r2SCAN predicts that LiNbN₂ (Pnma, orthorhombic) has an average volume per atom of 12 Å3/atom.
the Boltzmann equation for a metal (r²SCAN, scaled by Ziman's formula, with PBEsol's spin-orbit correction) gives LaTh₃C₂N₂ (R3̄m, rhombohedral) (spin-orbit: if heavy) a phonon contribution to the resistivity at 77 K from Ziman's formula with the r2SCAN functional and any spin-orbit coupling (SOC) correction of 3.71 micro-ohm cm.
HSE06, on the structure from r²SCAN+U, of the electrons alone, at long wavelengths predicts that MoPO4 (Cmcm) has a birefringence δ of 0.100 and an optical index n of 1.873.
r2SCAN gives LiSc₂O₃ (I4/mmm, tetragonal) (spin-orbit: if heavy) an Allen-Dynes logarithmic average frequency ωln (r2SCAN, any SOC correction included) of 33.9 meV, an intrinsic London penetration depth from r²SCAN, with any correction for spin-orbit coupling of 51 nm, a ξ0 (clean limit, r2SCAN + any SOC correction) of 356 nm, a relative spread of the superconducting gap over the Fermi surface (r2SCAN, with any SOC correction) of 71 % and a r2SCAN λ⟨ω²⟩ with spin-orbit correction where applied of 709 meV².